Calculated properties

We ran DFT (r2SCAN) on NaGd<sub>2</sub>CuS<sub>4</sub> (Cmcm, #63) and found that its enthalpy of formation is -1.83 eV/atom.

We ran DFT (r2SCAN) on Na<sub>5</sub>WO<sub>6</sub> (C2/m, #12) and found that its net magnetization is 0.08 μB per atom.

When Li<sub>3</sub>CuO<sub>3</sub> (P4<sub>2</sub>/mnm, #136) is calculated with DFT (r2SCAN), the electron effective mass in the ab plane is 1.2 m₀ and the electron m* (∥ c) is 5.9 m₀.

We ran DFT (r2SCAN) on Mn<sub>2</sub>TiTe<sub>4</sub> (C2/m, #12) and found that its K<sub>0</sub> is 50 GPa.

We ran r2SCAN+U on CsPbMoF<sub>6</sub> (Imma, #74) and found that its atomic volume is 19.2 Å³ per atom.

We ran DFT (r2SCAN) on Sr(IO<sub>3</sub>)<sub>2</sub> (P-1, #2) and found that its conduction-band effective mass is 2.40 m₀.

When ZnGeO3 (Amm2) is calculated with hybrid DFT (HSE06), the calculated band-gap energy is 3.35 eV.

When Mg2Mn3O8 (R3m) is calculated with r2SCAN+U, the formation energy relative to the convex hull is 62 meV/atom and the mass density is 4.06 g cm⁻³.

We ran r2SCAN+rVV10 on C<sub>10</sub>H<sub>12</sub>IN<sub>3</sub>O<sub>6</sub>S (P2<sub>1</sub>/m, #11) and found that its shortest O–S bond length is 1.45 Å and its shortest C–I bond length is 2.08 Å.

When IrO<sub>2</sub>F (Cc, #9) is calculated with DFT (r2SCAN), the single-crystal elastic constant C46 is -41.5 GPa.

When Ca<sub>3</sub>Ag<sub>2</sub>Au<sub>2</sub> (Cmmm, #65) is calculated with DFT (r2SCAN), the Im ε<sub>inter</sub> at ħω = 3 eV is 4.1 and the Im ε<sub>inter</sub> at ħω = 5 eV is 4.6.

We ran DFT (r2SCAN) on Ta3Rh2Pt3 (Immm) and found that its plasma frequency ω<sub>p</sub> is 4.51 eV, its Fermi velocity v<sub>F</sub> (rms) is 4.56 ×10⁵ m/s, its product of resistivity and mean free path is 12.3 ×10⁻¹⁶ Ω m², its min. plasma freq. is 3.11 eV, its maximum Drude plasma frequency is 5.29 eV and its resistivity × MFP along the best axis is 9.91 ×10⁻¹⁶ Ω m².